Calculated properties

Formula	System	Theory	Remark	Result
H interstitial at the coincidence-lattice interface between C54 TiSi2(001) and Ti-terminated TiN(111)	1 solute atom/1.38 nm², supercell matching 7:19 surface cells, rotation θ = 4.2°, ε(TiN) = -3.1%, -3.6%, with a < b < c	RPBE	the same calculation in r2SCAN missed its lab check; an idealized interface, with no sites tried inside the TiN; the host has moments that may be an artifact; the interface was relaxed in a higher electronic state; the conductor would break within itself first	Δ(2γ_int) per solute atom in the Rice-Wang model, solute on the TiSi2 fracture surface (negative = embrittling) 0.21 eV
Mg solute atom at the Σ3 (112) symmetric tilt grain boundary about [1-10] in fcc Cu	one segregated atom for every 0.63 nm² of boundary	RPBE	only its sign in r2SCAN was checked against measurements	change in Griffith work of interfacial separation per solute atom (Rice-Wang, negative if embrittling), solute kept at the site where cleavage finds it 0.01 eV
S substituting for Ti at the coincidence interface of C54 TiSi2(001) with Ta-terminated WC-type TaN(0001)	1 solute atom/1.38 nm², supercell matching 7:19 surface cells, rotation θ = 4.2°, ε(TaN) = -1.2%, -1.8%, with a < b < c	GGA-PBEsol	the same calculation in r2SCAN missed its lab check; an idealized interface, with no sites tried inside the TaN; the conductor would break within itself first	Δ(2γ_int) per solute atom in the Rice-Wang model, solute on the TiSi2 fracture surface (negative = embrittling) -2.18 eV
S solute atom at the Σ3 (111) symmetric tilt grain boundary about [1-10] in fcc Rh	one segregated atom for every 0.75 nm² of boundary	r²SCAN	only its sign was checked against measurements; the host has moments that may be an artifact	change in ideal work of separation per segregant atom, Rice-Wang thermodynamic model, segregant at its most favourable site on either fracture surface (negative if embrittling) -3.43 eV; ΔW_sep (solute at its lowest-energy fracture-surface site) -0.73 J m⁻²
O-doped (10-12)[1-210] symmetric tilt GB in hcp Ti	one segregated atom for every 0.81 nm² of boundary	r²SCAN	only its sign was checked against measurements; the host has moments that may be an artifact	change in Griffith work of interfacial separation per solute atom (Rice-Wang, negative if embrittling), solute kept at the site where cleavage finds it 0.47 eV; work of separation with solute minus that without, per area (solute not moved to another surface site after cleavage) 0.09 J m⁻²
Ti at the Σ5 (001) twist grain boundary in bcc Mo	one solute atom per 0.99 nm²	GGA-PBEsol	only its sign in r2SCAN was checked against measurements	change in ideal work of separation per segregant atom, Rice-Wang thermodynamic model, segregant at its most favourable site on either fracture surface (negative if embrittling) -0.33 eV
Ni-doped (11-22)[1-100] symmetric tilt GB in hcp Ru	one segregated atom for every 0.95 nm² of boundary	r²SCAN	only its sign was checked against measurements; the host has moments that may be an artifact	change in ideal work of separation per segregant atom, Rice-Wang thermodynamic model, segregant at its most favourable site on either fracture surface (negative if embrittling) -0.56 eV; ΔW_sep (solute at its lowest-energy fracture-surface site) -0.09 J m⁻²
(211) twin boundary of C11b MoSi2 with an interstitial N atom	one segregated atom for every 0.85 nm² of boundary	GGA-PBEsol	not checked against measurements	change in Griffith work of interfacial separation per solute atom (Rice-Wang, negative if embrittling), solute kept at the site where cleavage finds it -1.12 eV
silicon at the coherent interface between Rh(111) and Ru(0001)	one solute atom per 0.75 nm², with Ru strained -0.6% and -0.6% to fit a 1:1 surface-cell match at 0° rotation	r²SCAN	this method missed its lab check; an idealized interface, with no sites tried inside the Ru; the host has moments that may be an artifact; the conductor would break within itself first	solute-induced change in the work of separation per solute atom in the Rice-Wang model, solute on the Ru side after fracture (negative = embrittling) 0.40 eV; ΔW_sep (solute on the Ru fracture surface) 0.09 J m⁻²
interstitial H at the coincidence interface of Si-terminated CoSi2(111) with β-Si3N4(0001)	1 solute per 0.49 nm², 4:1 surface unit cell match, twist angle 0°, Si3N4 strain -1.2% and -1.2%	r²SCAN	this method missed its lab check; an idealized interface, with no sites tried inside the Si3N4; may not be fully relaxed; the fracture surfaces are metastable	Δ(2γ_int) per solute atom in the Rice-Wang model, solute on the CoSi2 fracture surface (negative = embrittling) 0.08 eV; change in ideal work of separation per unit area on solute segregation, solute remaining on the CoSi2 surface 0.03 J m⁻²
interstitial C at the MoSi2(110)/TaN(0001) coincidence interface (tetragonal MoSi2, N-terminated WC-type TaN)	1 solute per 0.71 nm², 4:9 surface unit cell match, twist angle 0.1°, TaN strain 2.8% and 2.5%	GGA-PBEsol	the same calculation in r2SCAN missed its lab check; an idealized interface, with no sites tried inside the TaN; the fracture surfaces are metastable	Δ(2γ_int) per solute atom in the Rice-Wang model, solute on the TaN fracture surface (negative = embrittling) 1.67 eV
S substituting for Si at the coincidence interface of Pnma NiSi(010) with Ta-terminated WC-type TaN(0001)	1 solute per 1.42 nm², 5:19 surface unit cell match, twist angle 7.4°, TaN strain 3.5% and -3%	RPBE	the same calculation in r2SCAN missed its lab check; an idealized interface, with no sites tried inside the TaN; the fracture surfaces are metastable; the conductor would break within itself first	Δ(2γ_int) per solute atom in the Rice-Wang model, solute on the NiSi fracture surface (negative = embrittling) -1.83 eV
Σ3 (111)[1-10] symmetric tilt CSL boundary in CsCl-type IrAl with Ir substituted by Cu	one segregated atom for every 0.62 nm² of boundary	r²SCAN	not checked against measurements; the fracture surfaces are metastable; the host has moments that may be an artifact	change in ideal work of separation per segregant atom, Rice-Wang thermodynamic model, segregant at its most favourable site on either fracture surface (negative if embrittling) -1.44 eV; ΔW_sep (solute at its lowest-energy fracture-surface site) -0.37 J m⁻²; energy to transfer the solute from a substitutional site in bulk IrAl to its most stable site on either fracture surface -1.96 eV
Cu at the Mo(001)/TiN(001) coincidence interface	1 solute per 0.79 nm², 8:9 surface unit cell match, twist angle 45°, TiN strain -0.7% and -0.7%	RPBE	the same calculation in r2SCAN missed its lab check; an idealized interface, with no sites tried inside the TiN	solute-induced change in the work of separation per solute atom in the Rice-Wang model, solute on the Mo side after fracture (negative = embrittling) 0.55 eV
cobalt at the coincidence-site-lattice interface between copper (111) and tantalum-terminated rock-salt TaN(111)	1 solute per 0.72 nm², 13:9 surface unit cell match, twist angle 13.9°, TaN strain -2.3% and -2.3%	RPBE	the same calculation in r2SCAN missed its lab check; an idealized interface, with no sites tried inside the TaN; the partner has distorted; the conductor would break within itself first	Δ(2γ_int) per solute atom in the Rice-Wang model, solute on the TaN fracture surface (negative = embrittling) -0.17 eV
interstitial B at the Σ3 (112)[1-10] symmetric tilt grain boundary in L12 Al3Sc	one segregated atom for every 1.64 nm² of boundary	RPBE	not checked against measurements; the cut leaves faces that lie above the crystal's plain ones	change in Griffith work of interfacial separation per solute atom (Rice-Wang, negative if embrittling), solute kept at the site where cleavage finds it 0.26 eV
B substituting for Si at the coincidence interface of C54 TiSi2(001) with Si-terminated 3C-SiC(111)	1 solute atom/0.59 nm², supercell matching 3:7 surface cells, rotation θ = 10.7°, ε(SiC) = 1.6%, 1%, with a < b < c	RPBE	the same calculation in r2SCAN missed its lab check; an idealized interface, with no sites tried inside the SiC	Δ(2γ_int) per solute atom in the Rice-Wang model, solute on the TiSi2 fracture surface (negative = embrittling) -0.73 eV
S substituting for Cu at the metastable form of the coincidence interface of Al-terminated θ-CuAl2(001) with N-terminated WC-type TaN(0001)	1 solute per 1.08 nm², 3:15 surface unit cell match, twist angle 15°, TaN strain 0.1% and -3.7%	RPBE	the same calculation in r2SCAN missed its lab check; an idealized interface, with no sites tried inside the TaN; the clean interface may be only metastable; a lower structure may exist; the fracture surfaces are metastable; a lower, rearranged form isn't counted; the conductor would break within itself first	Δ(2γ_int) per solute atom in the Rice-Wang model, solute on the CuAl2 fracture surface (negative = embrittling) -1.03 eV
phosphorus at the coincidence-lattice interface of iridium (111) with the titanium-terminated (111) face of TiN	1 solute per 1.02 nm², 16:13 surface unit cell match, twist angle 13.9°, TiN strain 0.8% and 0.8%	RPBE	the same calculation in r2SCAN missed its lab check; an idealized interface, with no sites tried inside the TiN; the conductor would break within itself first	solute-induced change in the work of separation per solute atom in the Rice-Wang model, solute on the Ir side after fracture (negative = embrittling) -2.33 eV
B at the Σ3 (111)[1-10] symmetric tilt grain boundary in fcc Ir	one solute atom per 0.77 nm²	GGA-PBEsol	only its sign in r2SCAN was checked against measurements	change in ideal work of separation per segregant atom, Rice-Wang thermodynamic model, segregant at its most favourable site on either fracture surface (negative if embrittling) -1.30 eV
Cl substituting for Si at the coincidence interface of tetragonal WSi2(110) with N-terminated TiN(111)	one solute atom per 0.71 nm², matched at 4:9 surface cells, rotated by 0.2°, TiN strained by 1.2% and 0.4%	RPBE	the same calculation in r2SCAN missed its lab check; an idealized interface, with no sites tried inside the TiN	Δ(2γ_int) per solute atom in the Rice-Wang model, solute on the TiN fracture surface (negative = embrittling) -1.40 eV
S substituting for Si at the coincidence interface of C54 TiSi2(001) with Ru(0001)	1 solute atom per 0.79 nm², 1:3 surface cell match, 29.9° rotation, Ru strained by 2% and 1.4%, a < b < c setting	GGA-PBEsol	the same calculation in r2SCAN missed its lab check; an idealized interface, with no sites tried inside the Ru; the conductor would break within itself first	Δ(2γ_int) per solute atom in the Rice-Wang model, solute on the TiSi2 fracture surface (negative = embrittling) -0.88 eV
Co substitutional for Al at the θ-CuAl2 (211) twin boundary	one segregated atom for every 0.74 nm² of boundary	r²SCAN	not checked against measurements	change in ideal work of separation per segregant atom, Rice-Wang thermodynamic model, segregant at its most favourable site on either fracture surface (negative if embrittling) 0.08 eV; ΔW_sep (solute at its lowest-energy fracture-surface site) 0.02 J m⁻²; energy to transfer the solute from a substitutional site in bulk CuAl2 to its most stable site on either fracture surface -0.67 eV
interstitial O at the (111) twin boundary in MnP-type NiSi	one solute atom per 1.14 nm²	GGA-PBEsol	not checked against measurements; the cut leaves faces that lie above the crystal's plain ones	change in Griffith work of interfacial separation per solute atom (Rice-Wang, negative if embrittling), solute kept at the site where cleavage finds it -1.34 eV
O interstitial located at the Sigma 9 (221)[1-10] symmetric tilt boundary in RuAl of CsCl type	one segregated atom for every 0.80 nm² of boundary	RPBE	not checked against measurements	change in Griffith work of interfacial separation per solute atom (Rice-Wang, negative if embrittling), solute kept at the site where cleavage finds it -0.76 eV
interstitial B at the Σ9 (221)[1-10] symmetric tilt grain boundary in fluorite CoSi2	one segregated atom for every 1.27 nm² of boundary	GGA-PBEsol	not checked against measurements	change in Griffith work of interfacial separation per solute atom (Rice-Wang, negative if embrittling), solute kept at the site where cleavage finds it -0.19 eV
interfacial Ti at coincident Ru(0001)/3C-SiC(111) (Si-terminated)	1 solute per 0.76 nm², 4:3 surface unit cell match, twist angle 30°, SiC strain 1.4% and 1.4%	GGA-PBEsol	the same calculation in r2SCAN missed its lab check; an idealized interface, with no sites tried inside the SiC; a lower, rearranged form on a fracture surface isn't counted	solute-induced change in the work of separation per solute atom in the Rice-Wang model, solute on the Ru side after fracture (negative = embrittling) 0.54 eV
interstitial O at the coincidence interface of NiAl(110) with two sheets of graphene	1.04 nm² per solute atom, 9:20 coincidence of surface unit cells, 30° in-plane rotation, strain in graphene of 0.8% and -1.2%	rev-vdW-DF2	the same calculation in r2SCAN missed its lab check; an idealized interface, with no sites tried inside the graphene	segregation-induced change in the ideal work of separation per solute atom left on the graphene side (Rice-Wang, negative = embrittling) 3.99 eV
O at the coincidence interface of Ir(111) with Ti(0001)	one solute atom per 1.02 nm², matched at 16:13 surface cells, rotated by 13.9°, Ti strained by 2.7% and 2.7%	r²SCAN	this method missed its lab check; an idealized interface, with no sites tried inside the Ti; the interface's composition is only metastable; a lower structure may exist; a lower, rearranged form isn't counted; the conductor would break within itself first	solute-induced change in the work of separation per solute atom in the Rice-Wang model, solute on the Ti side after fracture (negative = embrittling) -1.25 eV; ΔW_sep (solute on the Ti fracture surface) -0.20 J m⁻²
interstitial C at the coincidence interface of B20 CoSi(001) with Ta-terminated WC-type TaN(0001)	1 solute per 1.54 nm², 8:21 surface unit cell match, twist angle 0°, TaN strain -0.5% and -1.5%	RPBE	the same calculation in r2SCAN missed its lab check; an idealized interface, with no sites tried inside the TaN; the interface was relaxed in a higher electronic state; a lower, rearranged form isn't counted; the host has moments that may be an artifact; the conductor would break within itself first	Δ(2γ_int) per solute atom in the Rice-Wang model, solute on the TaN fracture surface (negative = embrittling) -0.93 eV
P substituting for Al at the coincidence interface of RuAl(110) with Si-terminated 3C-SiC(111)	one solute atom per 1.64 nm², matched at 13:20 surface cells, rotated by 16.1°, SiC strained by 0.8% and -1.3%	GGA-PBEsol	the same calculation in r2SCAN missed its lab check; an idealized interface, with no sites tried inside the SiC	Δ(2γ_int) per solute atom in the Rice-Wang model, solute on the RuAl fracture surface (negative = embrittling) -0.10 eV
aluminum at the coincidence-lattice interface of molybdenum (110) with the tantalum-terminated (0001) face of WC-type TaN	1 solute per 1.05 nm², 15:14 surface unit cell match, twist angle 0.4°, TaN strain 1.4% and -0.7%	GGA-PBEsol	the same calculation in r2SCAN missed its lab check; an idealized interface, with no sites tried inside the TaN	solute-induced change in the work of separation per solute atom in the Rice-Wang model, solute on the Mo side after fracture (negative = embrittling) -0.67 eV